Simulation summary

Q: What does r2SCAN meta-GGA give for ScRuRhGa (Pmmm)?
A: The mean Bader effective charge Q_B of Sc is 1.54 e, the mean Bader effective charge Q_B of Ru is -0.87 e, the mean Bader effective charge Q_B of Rh is -0.96 e and the mean Bader effective charge Q_B of Ga is 0.28 e.

Task: estimate the r2SCAN+rVV10 result for FrCmTe4 (P4/nbm).
Answer: mean Bader effective charge Q_B of Fr 0.78 e, ⟨q_Bader⟩(Cm) 1.61 e and mean Bader effective charge Q_B of Te -0.60 e

Task: estimate the r2SCAN meta-GGA result for La3IrIn5 (P-62m).
Answer: mean Bader effective charge Q_B of La 1.37 e, mean Bader effective charge Q_B of Ir -1.58 e and mean Bader effective charge Q_B of In -0.51 e

Q: What does r2SCAN+rVV10 give for Na4LaNp3Se8 (R-3m)?
A: The mean Bader effective charge Q_B of Na is 0.86 e, the mean Bader effective charge Q_B of La is 1.82 e, the mean Bader effective charge Q_B of Np is 1.79 e and the mean Bader effective charge Q_B of Se is -1.33 e.

Task: estimate the r2SCAN+rVV10 result for NH4VO2(SO4)·3H2O (P2_1).
Answer: mean Bader effective charge Q_B of N -1.16 e, mean Bader effective charge Q_B of H 0.58 e, mean Bader effective charge Q_B of V 2.30 e, mean Bader effective charge Q_B of S 4.08 e and mean Bader effective charge Q_B of O -1.23 e

Q: What does r2SCAN+rVV10 give for K4IBr3 (Cmmm)?
A: The mean Bader effective charge Q_B of K is 0.84 e, the mean Bader effective charge Q_B of I is -0.81 e and the mean Bader effective charge Q_B of Br is -0.84 e.

Q: What does r2SCAN meta-GGA give for K2NaRhH6 (P-3m1)?
A: The mean Bader effective charge Q_B of K is 0.82 e, the mean Bader effective charge Q_B of Na is 0.83 e, the mean Bader effective charge Q_B of Rh is 0.12 e and the mean Bader effective charge Q_B of H is -0.43 e.

Task: estimate the r2SCAN+rVV10 result for ordered Ba3Sb1.5P0.5 (P2_1/c).
Answer: mean Bader effective charge Q_B of Ba 1.28 e, mean Bader effective charge Q_B of Sb -1.91 e and mean Bader effective charge Q_B of P -1.94 e

Q: What does r2SCAN meta-GGA give for MnRhSn4 (I422)?
A: The mean Bader effective charge Q_B of Mn is 0.37 e, the mean Bader effective charge Q_B of Rh is -0.88 e and the mean Bader effective charge Q_B of Sn is 0.13 e.

Task: estimate the r2SCAN+U result for LiNp2F8 (C2/m).
Answer: mean Bader effective charge Q_B of Li 0.93 e, mean Bader effective charge Q_B of Np 2.66 e and mean Bader effective charge Q_B of F -0.78 e

Q: What does r2SCAN+U give for SrFeF6 (P-1)?
A: The mean Bader effective charge Q_B of Sr is 1.78 e, the mean Bader effective charge Q_B of Fe is 2.24 e and the mean Bader effective charge Q_B of F is -0.67 e.

Q: What does r2SCAN meta-GGA give for GaVMo3S8 (R3m)?
A: The mean Bader effective charge Q_B of Ga is 1.31 e, the mean Bader effective charge Q_B of V is 1.45 e, the mean Bader effective charge Q_B of Mo is 1.30 e and the mean Bader effective charge Q_B of S is -0.83 e.